- In-site vacancy near the interface of Al$_2$O$_3$ atop In-terminated InP(001), site 1.2 Å inside InP from interface 1, where the upper (001) face of InP, terminated by cations, meets Al$_2$O$_3$, with 2 O and 2 P nearest neighbours: DFT-HSE06 (remark: one site in one model; one charge is only metastable; this method missed its lab check; includes rebonding) optical (vertical) defect level for charge -2 → -1, referenced to the valence band edge of InP 0.41 eV, relaxation energy after the vertical transition from charge -2 to -1 1.32 eV, mass-weighted atomic displacement on charge capture or emission, ΔQ (-1/-2) 21.4 amu^½ Å